Calculated properties

Q: What does optB88-vdW//rev-vdW-DF2 give for the reaction HfCp2N* + H* → HfCpN* + CpH* on Hf/N-terminated HfN(100) (remark: this method puts whole depositions too far uphill; an adsorbate's ring lies on the surface, and has nearly left its metal)?
A: The reaction energy (each species adsorbed separately) is 0.64 eV.

Q: What does r2SCAN meta-GGA give for polar orthorhombic HfO2 (space group 29) with a cation-site Sn fraction of 6.25% (clamped to the polar phase's (001) plane at 0% biaxial strain, in its own lowest orientation, one quasi-random Hf30Sn2O64 cell) (remark: not checked against measurements)?
A: The energy relative to the polar Pca21 film is 0.0 meV per formula unit.

Q: What does r2SCAN meta-GGA give for diffusion of the pair of substitutional Ge and a vacancy on Ni sites along the Σ5 (310)[001] symmetric tilt grain boundary in CsCl-type NiAl (remark: not checked against measurements)?
A: The segregation energy from the same defect in bulk NiAl (negative if bound) is -1.94 eV.

Task: estimate the r2SCAN meta-GGA result for an O atom (bonded to 1 In and 2 Ga; 2.16 Å from the defect) at interstitial H (charge -1; as a hydroxyl; nearest metals Ga at 2.6 Å, Ga at 2.6 Å, Ga at 2.8 Å, Ga at 3.4 Å and Zn at 3.4 Å) in amorphous In-Ga-Zn-O (In:Ga:Zn = 2:3:1) (remark: such values missed their lab check; a learned potential made the glass; it may ionize in a larger cell; metals trap two of the electrons, and in HSE06 such forms are almost never as stable as charge +1).
Answer: quadrupole coupling C_Q of ¹⁷O 3.89 MHz and field-gradient asymmetry η 0.59

Q: What does r2SCAN-D4//ωB97X-D3(BJ) give for the gas-phase dissociative ionization e⁻ + MgCp(NHtBu) → MgCp⁺ + NHtBu + 2 e⁻ (remark: not checked against measurements)?
A: The thermochemical threshold energy at 0 K is 9.68 eV.

Q: What does PBE0-D3(BJ)/SMD//B3LYP-D4 give for the aqueous cleavage of the Si-N bond of Si(OSiH3)(NH2)2-NHSiH3 (a cluster model of silicon oxynitride) by OH⁻ with N(CH3)4⁺ (3 further explicit waters, etchant at 1 mol/L, its parts already together, associative path) (remark: this method missed its lab check)?
A: The Gibbs energy of the product complex relative to the separated reactants (25 °C) is -23.4 kJ/mol.

Q: What does DD-RSH-CAM give for the N interstitial in ordered AlSb0.5As0.5 (P-4m2) (an ordered alloy) (remark: a lower state may be missing; spin-orbit coupling matters here, and is left out; this method missed its lab check)?
A: The transition level above valence band (+1/0) is 0.41 eV, the transition level below conduction band (+1/0) is 1.01 eV, the transition level above valence band (0/-2) is 0.98 eV, the transition level below conduction band (0/-2) is 0.45 eV, the transition level above valence band (-2/-3) is 1.05 eV and the transition level below conduction band (-2/-3) is 0.37 eV.

Q: What does DFT (PBEsol) give for the W monomer on Ru(0001) with a quarter of the first-layer atoms replaced by Cu (remark: the same calculation in r2SCAN+rVV10 missed its lab check on metal adatoms; the added element's arrangement is assumed)?
A: The adsorption energy from the free atom (negative if bound) is -7.837 eV.

Task: estimate the r2SCAN on HSE06 geometries result for a pair made of Sc incorporated on the Al sublattice and Be incorporated on the Al sublattice in AlN (aluminium nitride) (charge +1, spin 1, about C1 symmetry, nucleus: Al with 4 N at 1.86 to 1.89 Å, 1.89 Å from the atom with the most spin) (remark: the isotropic part lacks core polarization).
Answer: isotropic ²⁷Al hyperfine coupling a -13.6 MHz and axial ²⁷Al hyperfine coupling b (A∥ = a + 2b) 0.32 MHz

Q: What does HSE06+D3(BJ) give for a twofold-coordinated O with a dangling bond (bonded to two Al) near the a-Al2O3/monolayer-MoS2 interface (1.6 Å into the amorphous Al2O3 from interface 1, total charge 0, reaction: O-H + H′2 → O-H′ + HH′) (remark: one path at one site in one model; an end point may not be fully relaxed; the path dips below its start; not checked against measurements)?
A: The energy of the initial state relative to the neutral passivated site alone and H2 in the gas is -0.15 eV.

Q: What does r2SCAN meta-GGA give for Al on Ge's site next to P on Ge's site in diamond-cubic Ge (Fd-3m) (at the measured lattice, charge 0, C3v symmetry, atom: the defect's Al, with 1 P and 3 Ge as neighbours)?
A: The on-site force constant (stiffest axis, with all other atoms held) is 11.1 eV/Å², the on-site force constant (middle axis, with all other atoms held) is 11.1 eV/Å² and the on-site force constant (softest axis, with all other atoms held) is 9.73 eV/Å².

Task: estimate the r2SCAN+rVV10 result for a parallel bilayer of GaSe-type AlSe on GaSe sliding from AbbA BccB to AbbA CaaC stacking (sites lettered from the bottom, anions in capitals, strained to a common lattice) (remark: not checked against measurements; the shear stress is rough).
Answer: peak interlayer shear stress (out of AbbA CaaC stacking) 242 MPa

Task: estimate the rev-vdW-DF2 result for CCCHCHCO* dissociation into CHCHCC* and CO* on Ir(100).
Answer: C-C distance in the transition state (breaking bond) 1.73 Å, magnitude of the transition state's imaginary frequency (rigid slab) 341 cm-1, net Bader charge on the adsorbate in the transition state -0.73 e and zero-point correction to the forward barrier -0.06 eV

Task: estimate the TASK result for V_O + N near the interface of a-Al2O3 on bixbyite In2O3(001) (2.4 Å into the bixbyite In2O3 from interface 1) (remark: one site in one model; the passivant doesn't stay bonded at the defect; the defect moves or rebonds away from this site; includes a wider rearrangement of the stack; an unsure charge correction; the same calculation in HSE06 missed its lab check).
Answer: transition level above valence band of bixbyite In2O3 (+5/+4) 0.37 eV

Task: estimate the r2SCAN+rVV10 result for a polar o-phase (Pca21) Hf0.5Zr0.5O2 (111) layer between two grounded Ir (111) contacts (6 cation planes thick, ordered alloy, fcc Ir strained to fit the film, abrupt single-domain model, polarization counted from cubic fluorite, with 1/2 O added for each outermost cation at its top interface, polarized toward the top interface) (remark: the same calculation in HSE06 missed its lab check).
Answer: electron barrier (interface that the polarization points away from) 2.20 eV, electron barrier (interface that the polarization points toward) 2.64 eV, hole barrier (interface that the polarization points away from) 2.41 eV and hole barrier (interface that the polarization points toward) 1.97 eV

Q: What does r2SCAN ΔSCF on r2SCAN+rVV10 geometries give for a surface Zr atom (bonded to 6 O, and to O of the adsorbate; 1.3 Å below the adsorbate-free surface's top heavy atom) beside intact adsorbed MeSO3H on hydroxyl-covered monoclinic ZrO2(-111) with a bridging OH density of 4.5 × 10¹⁴ cm⁻² (coverage 0.75 per nm²) (remark: its lab check passed, but had no case like this; at best metastable, as a reacted form is lower; a bond of the surface opens; less sure for a transition metal in a compound)?
A: The core-level Zr 3d5/2 binding-energy shift (relative to the substrate's own line) is 0.38 eV, the initial-state part of the Zr 3d5/2 shift (relative to the substrate's own line) is 0.32 eV and the final-state (screening) part of the Zr 3d5/2 shift (relative to the substrate's own line) is 0.06 eV.

Task: estimate the r2SCAN meta-GGA result for a pair made of an O vacancy and Zr incorporated on the Sc sublattice in C-type scandium(III) oxide (charge -1, on the Sc site with 6 O at 2.08 to 2.16 Å, atom: Sc with 5 O at 2.05 to 2.27 Å, 2.1 Å from the defect) (remark: the vacancy's electrons may be shared out unevenly).
Answer: Bader charge of Sc (ground state) 1.78 e and change in the Bader charge of Sc (from the perfect crystal) -0.29 e

Task: estimate the PBEsol on r2SCAN geometries result for Ca incorporated on the Nb sublattice in Nb4N3 (I4/mmm) (the lowest of the inequivalent sites) (remark: not checked against measurements).
Answer: solution energy (against bulk Ca and bulk Nb) 0.56 eV

Task: estimate the LDA + Landauer transport result for Mn substituting for Sc at the Σ11 (113)[1-10] symmetric tilt grain boundary in L12 Al3Sc (1.81 solute atoms per nm²) (remark: the same calculation in r2SCAN missed its lab check on pure metals' clean boundaries; what a magnetic solute adds depends strongly on the functional; may not be converged).
Answer: specific resistance added to the clean boundary's -0.020 fΩ m², specific resistance 1.70 fΩ m², mean electron reflection probability 49.3 % and Landauer conductance per area 0.2906 ×10¹⁵ S/m²

Q: What does r2SCAN molecular dynamics give for one impact of a neutral 25 eV Ar atom on hydroxylated monoclinic HfO2(-111) with 2.3 singly coordinated and 2.3 bridging OH groups per nm² (incident along the normal, aimed at a point 0.1 Å from the highest Hf atom, on a line that passes 1.78 Å from O 0.7 Å below the top and 0.10 Å from Hf 1.7 Å below the top, slab at 0 K, depths below the host's highest atom, negative above it) (remark: one trajectory, not a mean)?
A: The depth of the projectile (at 1.2 fs) is -2.68 Å, the depth of the projectile (at 7.1 fs) is -2.03 Å, the depth of the projectile (at 13 fs) is -1.38 Å, the depth of the projectile (at 18.9 fs) is -0.73 Å, the depth of the projectile (at 26.2 fs) is -0.02 Å and the depth of the projectile (at 30.2 fs) is 0.20 Å.

Q: What does r2SCAN ΔSCF on r2SCAN+rVV10 geometries give for a B atom (in BCl2; bonded to 2 Cl, and to 2 Al of the surface) of the adsorbed product of the step BCl3 → BCl2* + Cl* on bare Al(111) (coverage 0.91 per nm²) (remark: its lab check passed, but had no case like this; the product may have lower forms)?
A: The core-level B 1s binding energy (from the Fermi level, calibrated to one measured line) is 189.50 eV.

Q: What does r2SCAN with half a core hole give for an O atom (of a hydroxyl; neighbours Ga at 1.84 Å (which has 4 O), Zn at 2.05 Å (4 O); H at 0.981 Å; 0.98 Å from the defect) at interstitial H (charge +1; as a hydroxyl; nearest metals Ga at 2.4 Å, Zn at 2.5 Å, Ga at 3.1 Å, Ga at 3.2 Å and Ga at 3.3 Å) in amorphous In-Ga-Zn oxide (In:Ga:Zn = 1:4:1) (1 eV broadening, energy scale calibrated to ZnO's measured peak) (remark: such values missed their lab check; a learned potential made the glass; includes a lasting rearrangement of the glass)?
A: The onset of the O K-edge absorption (where the cross-section reaches 0.25 Mb) is 534.14 eV, the centroid of the O K-edge absorption (over 528 to 548 eV) is 540.31 eV, the peak energy of the O K-edge absorption (1st of 2 peaks) is 538.4 eV and the peak energy of the O K-edge absorption (2nd of 2 peaks) is 540.1 eV.

Task: estimate the G₀W₀@r2SCAN + r2SCAN+rVV10 relaxation energies result for Au on Al's site in In3AlAs4 (P-43m) (an ordered alloy) (remark: spin-orbit coupling matters here, and is left out; less sure for a partly filled d or f shell; a lower state may be missing; not converged with the cell's size; not checked against measurements).
Answer: transition level above valence band (0/-1) 0.56 eV

Task: estimate the r2SCAN meta-GGA result for an La atom inserted into amorphous MgSiO3 (charge +3, mean over cells' lowest sites) (remark: this method missed its lab check; a learned potential made the glass).
Answer: distance from La to its nearest atom 2.34 Å

Task: estimate the r2SCAN meta-GGA result for the recoil ejection of TiO from the surface of clean TiN(100) after substituting O for N at 2.8 nm⁻² (kick along the outward normal to the group TiO as a whole with ligands that it shared with its neighbours, which has 3 Ti-N, 1 Ti-O and 4 O-Ti bonds to the surface and whose Ti lies 0.22 Å below the highest atom, 0.71 nm² cell at 0 K) (remark: not checked against measurements).
Answer: frozen-atom removal energy (to take neutral TiO far away with every atom frozen) 11.79 eV

Task: estimate the LDA on r2SCAN+rVV10 geometries result for a shorted capacitor of polar (Pca21) Hf0.5Zr0.5O2 (001) between Ti-ended TiN(111) electrodes (8 cation planes thick, ordered alloy, rock-salt TiN strained to fit the film, abrupt single-domain model, polarization counted from cubic fluorite, with Y in place of all the outermost cations and 1/2 O removed for each outermost cation at its top interface, polarized away from the top interface) (remark: the same calculation in HSE06 missed its lab check; the film became distorted at an interface).
Answer: electron barrier (interface that the polarization points away from) 1.57 eV, electron barrier (interface that the polarization points toward) 0.26 eV, hole barrier (interface that the polarization points away from) 2.38 eV and hole barrier (interface that the polarization points toward) 3.70 eV

Q: What does HSE06 on r2SCAN geometries give for an O atom (bonded to 2 In and 2 Ga; 3.75 Å from the defect) at two interstitial H from a split H2 (charge 0; as one H on metal and a hydroxyl; the metals nearest to either H are In at 1.9 Å, In at 2.4 Å, Ga at 2.4 Å, In at 2.5 Å and In at 2.9 Å) in amorphous In-Ga oxide (In:Ga = 3:1) (remark: such values missed their lab check; a learned potential made the glass)?
A: The quadrupole coupling C_Q of ¹⁷O is -2.32 MHz.

Q: What does DFT (PBEsol) give for the band of the antisymmetric C-H stretch of CH3 bonded to C (8 modes per cell) at the reacting site after the step O-SiMe3* + [AlMe2(OiPr)]2 → O-Al2Me3(OiPr)2* + SiMe4 (earlier: SiMe3(NMe2) binds at O-H and loses NMe2 as HNMe2) on α-cristobalite SiO2(101) with 4.9 single silanols per nm² (1.6 nm² cell) (remark: not checked against measurements; the product may have lower forms)?
A: The infrared intensity (per cell, field normal to the surface) is 15 km/mol.

Task: estimate the HSE06 on r2SCAN geometries result for an In atom (bonded to 6 O; to 7 O without the defect; 2.43 Å from the defect) at an O vacancy holding one H (charge +1; as H on metal; the missing O was bonded to 2 In and 2 Ga; nearest metals Ga at 1.8 Å, In at 2.2 Å, Ga at 2.3 Å, In at 2.4 Å and Ga at 3.4 Å) in amorphous indium gallium oxide with an atomic In:Ga ratio of 2:1 (remark: such values missed their lab check, which had only other elements; a learned potential made the glass; the structure isn't a minimum in HSE06).
Answer: quadrupole coupling C_Q of ¹¹⁵In -286 MHz

Q: What does PBE0-D3(BJ)//ωB97X-D3(BJ) give for the gas-phase ligand exchange WCl6 + Al(N(CH3)2)3 → W(N(CH3)2)Cl5 + Al(N(CH3)2)2Cl (remark: not checked against measurements)?
A: The reaction enthalpy at 298 K is -117.4 kJ/mol.

Task: estimate the rev-vdW-DF2//r2SCAN+rVV10 result for the removal of one surface atom as GaCl3(g) on GaN(0001) having three Ga–NH2 and one Ga–NH3 per four top-layer Ga atoms, with 2.9 Ga–NH2 per nm² then converted to Ga–Cl (1.05 nm² cell) (remark: not checked against measurements; an upper bound; the polar slab has an unscreened field).
Answer: removal energy (at the easiest site found, with any ligands taken from the surface) 7.05 eV

Task: estimate the ωB97X-D3(BJ) result for the gas-phase protolysis Ru(Me-amd)2(CO)2 + HCOOH → Ru(Me-amd)(HCOO)(CO)2 + HMe-amd (HMe-amd: N,N'-dimethylacetamidine, Me-amd: N,N'-dimethylacetamidinate).
Answer: Ru-N distance (reacting bond in the first reactant) 2.09 Å, Ru-N Mayer bond order (reacting bond in the first reactant) 1.02, Hirshfeld charge on the Ru in the first reactant 0.42 e, H-O distance (reacting bond in the second reactant) 0.97 Å and H-O Mayer bond order (reacting bond in the second reactant) 0.95